crystal; symmetry; theory; bulk modulus [GPa]
Sr2AsBr; R-3m; r2SCAN+rVV10; 32